GLLB-SC run on SiO2 (C2221) (remark: doubtful) finished: hole effective mass m_h* harmonically averaged over directions = 2.833 mₑ
GGA-PBEsol run on ordered W0.5Mo0.5S0.5Se1.5 (P3m1), (0001) biaxial strain, ε = +2% finished: computed energy gap = 0.68 eV
PBE0+D3(BJ)-ATM run on ordered YSc0.5In0.5N2 (Cm), (001) biaxial strain, ε = -2% finished: computed lowest direct bandgap = 3.150 eV
PBE+D3(BJ) run on Y2Se3 (R-3m) finished: compression modulus = 33 GPa
r²SCAN run on Ge3N4 (P31c) finished: effective mass of electrons = 0.26 mₑ
GGA-PBE run on ordered Hf0.25Ti0.75O2 (Cmmm), (010) biaxial strain, ε = -0.75% (remark: doubtful) finished: effective mass of electrons = 1.04 mₑ
GGA-PBE run on ordered GeS0.375Se0.25Te0.375 (C2/m), pressurized to 6 GPa finished: atomic volume = 21.2 Å3/atom
HSE06@PBE run on ordered Mg0.5Cd0.25Hg0.25Te (Cm), +2% equibiaxial strain in (010), other strain components zero finished: computed energy gap = 1.43 eV
GFN1-xTB (tight binding) run on In5AlN6 (P-4m2), (001) biaxial strain, ε = +0.75% finished: ΔE vs. the undeformed cell = 0.613 meV atom⁻¹, average in-plane stress (tensile positive) = 0.794 GPa
GGA-PBEsol run on ordered Zr0.75Hf0.25S2 (P-4m2) finished: atomic volume = 19.9 Å3/atom
PET-OMat-S (machine-learned potential) run on ZrSi (P63/mmc), -1.6% biaxial strain in the (0001) plane finished: ΔE vs. the undeformed cell = 4.725 meV atom⁻¹, average in-plane stress (tensile positive) = -2.181 GPa
HSE06 run on ZrSi3O8 (P3), lattice parameters set to TiSi3O8 values finished: computed lowest direct bandgap = 6.873 eV
GGA-PBEsol run on Ba3CdF8 (Pm), uniaxially strained by +1.2% along [100] finished: distance from Ba to its farthest first-shell neighbor = 2.999 Å, mean strain normal to the load axis = -0.316 %
rev-vdW-DF2 run on B2O3 (R-3c), +1% biaxial strain in the (0001) plane finished: computed lowest direct bandgap = 4.918 eV
GGA-PBE run on ordered Sc0.5Al0.5N (R-3m), (10-10) biaxial strain, ε = +1% finished: hole effective mass m_h* harmonically averaged over directions = 0.489 mₑ
LDA run on MgSc2Ga2 (P4/mbm) finished: D(E) averaged from about 0.2 eV below to about 0.2 eV above E_F = 0.730 states/eV per atom